Simulation summary

Q: What does PBEsol give for CuCd (space group P-6m2)?
A: The compression modulus is 105 GPa.

Q: What does PBEsol give for CoMgSb (space group F-43m)?
A: The compression modulus is 99 GPa.

Task: estimate the PBEsol result for Ir₂Hf (space group Cmmm).
Answer: compression modulus 270 GPa

Q: What does PET-OMAD-S (machine-learned potential) give for CsZnInBr6 (space group P312)?
A: The compression modulus is 15 GPa.

Q: What does PBEsol give for Pt₂NaKRb₂C₄ (space group Cm)?
A: The compression modulus is 41 GPa.

Q: What does PET-OMat-S (machine-learned potential) give for TlAgGeSe₄ (space group I-4)?
A: The compression modulus is 26 GPa.

Task: estimate the PBEsol result for AlGa₂In₂N₅ (space group I-4m2).
Answer: compression modulus 167 GPa

Task: estimate the PET-OMat-S (machine-learned potential) result for In₂Ru₃W (space group P4/mmm).
Answer: compression modulus 184 GPa

Q: What does PBEsol give for Ru₂Mo₃Cr (space group R-3m)?
A: The compression modulus is 267 GPa.

Task: estimate the PET-OMAD-S (machine-learned potential) result for WGe₂ (space group I4/mmm).
Answer: compression modulus 187 GPa

Task: estimate the rVV10 result for InHf₂N₂ (space group P2/m).
Answer: compression modulus 76 GPa

Task: estimate the PBEsol result for Ag₂ScY (space group P4/mmm).
Answer: compression modulus 82 GPa

Task: estimate the HSE06 result for ZnYScAl (space group F-43m).
Answer: compression modulus 71 GPa

Task: estimate the HSE06 result for HfZr2Pd (space group P4/mmm).
Answer: compression modulus 121 GPa

Q: What does r²SCAN give for Cu₃Ge (space group Pm-3m)?
A: The compression modulus is 142 GPa.

Task: estimate the PBEsol result for WPd2Ag (space group P4/mmm).
Answer: compression modulus 198 GPa